{"compound": "extra yttrium atom in organosilicate glass (SiCOH) in which every Si bears one methyl group", "system": "charge q = +2, E_F − E_VBM = E_g/2, mean of the per-cell minimum-energy sites", "method": "r2SCAN+rVV10 on r2SCAN geometries", "remark": "not checked against measurements; the glass is a bond-switching model", "solution energy (against bulk Y) [eV]": 0.97, "solution energy (against a free Y atom) [eV]": -3.37}
{"compound": "Ni2Al3", "space_group": "P-3m1", "system": "Be dopant on a Ni site", "method": "PBEsol on r2SCAN geometries", "remark": "not checked against measurements", "solution energy (against bulk Be and bulk Ni) [eV]": 1.39}
{"compound": "additional rhenium atom in the amorphous ZrB2 matrix", "system": "largest interstitial voids as initial sites, relaxed, arithmetic mean over sites", "method": "PBEsol on r2SCAN geometries", "remark": "not checked against measurements; a learned potential made the glass", "solution energy (against bulk Re) [eV]": 0.04}
{"compound": "NiSi", "space_group": "Pnma", "system": "C interstitial defect, energetically preferred site, relative to C in diamond", "method": "PBEsol on rescaled r2SCAN geometries", "remark": "not checked against measurements", "solution energy (without zero-point energy) [eV]": 3.15}
{"compound": "AuAl2", "space_group": "Fm-3m", "system": "Co dopant on an Au site", "method": "RPBE on r2SCAN geometries", "remark": "not checked against measurements", "solution energy (against bulk Co and bulk Au) [eV]": 0.10}
{"compound": "TaN", "space_group": "P-6m2", "system": "Pd interstitial defect", "method": "DFT-r2SCAN", "remark": "not checked against measurements; it pushes an atom of N off its site", "solution energy (against bulk Pd) [eV]": 12.15}
{"compound": "IrO2", "space_group": "P42/mnm", "system": "Fe interstitial defect", "method": "DFT-r2SCAN", "remark": "not checked against measurements", "solution energy (against bulk Fe) [eV]": 1.63}
{"compound": "an extra Sn atom in hydrogenated amorphous silicon carbide (SiC:H) with 42% H", "system": "charge +1, Fermi level at mid-gap, mean over cells' lowest sites", "method": "PBEsol on r2SCAN geometries", "remark": "not checked against measurements; the glass is a bond-switching model", "solution energy (against bulk Sn) [eV]": 2.92, "solution energy (against a free Sn atom) [eV]": -0.64}
{"compound": "an extra Ti atom in amorphous SiO2", "system": "charge 0, mean over cells' lowest sites", "method": "DD-PBE0 on r2SCAN geometries", "remark": "not checked against measurements; a learned potential made the glass; this method may prefer other sites", "solution energy (against a free Ti atom) [eV]": -2.51}
{"compound": "VN", "space_group": "P-6m2", "system": "Li dopant on a vanadium site", "method": "PBEsol on r2SCAN geometries", "remark": "not checked against measurements", "solution energy (against bulk Li and bulk V) [eV]": 3.13}
{"compound": "WN", "space_group": "Pm-3m", "system": "Sb dopant on a N site", "method": "optB86b-vdW on r2SCAN geometries", "remark": "not checked against measurements", "solution energy (against bulk Sb and N2) [eV]": 7.47}
{"compound": "a-Ta3N5", "system": "one Ar atom, lowest-energy interstitial site of one cell, centre 0.3 Å from the nearest pristine host atom, shortest contact with the host Ar···Ta 2.81 Å", "method": "r2SCAN+rVV10", "remark": "not checked against measurements; a learned potential made the glass; bonds of the glass change", "solution energy (from the free gas, negative if bound) [eV]": 1.78, "zero-point correction to the solution energy [eV]": 0.03}
{"compound": "Ti5Si3", "space_group": "P63/mcm", "system": "Sb interstitial defect", "method": "PBEsol on r2SCAN geometries", "remark": "not checked against measurements; it pushes an atom of Si off its site", "solution energy (against bulk Sb) [eV]": 0.34}
{"compound": "Ni2Si", "space_group": "Pnma", "system": "Hf dopant on a Si site", "method": "DFT-r2SCAN", "remark": "not checked against measurements", "solution energy (against bulk Hf and bulk Si) [eV]": 1.03}
{"compound": "an extra Ta atom in organosilicate glass (SiCOH) with CH2 as a quarter of its bridges", "system": "charge 0, mean over cells' lowest sites", "method": "DFT-r2SCAN", "remark": "not checked against measurements; the glass is a bond-switching model", "solution energy (against bulk Ta) [eV]": 3.76, "solution energy (against a free Ta atom) [eV]": -4.16}
{"compound": "amorphous Na2Si2O5", "system": "one triplet O2 molecule, at one cell's lowest site, centred 2.37 Å from the nearest atom of the undisturbed glass, closest contact O to Na 2.58 Å", "method": "r2SCAN on r2SCAN+rVV10 geometries", "remark": "not checked against measurements; a learned potential made the glass; bonds of the glass change; the search can miss sites where the gas takes an electron or reacts", "solution energy (from the free gas, negative if bound) [eV]": 0.10}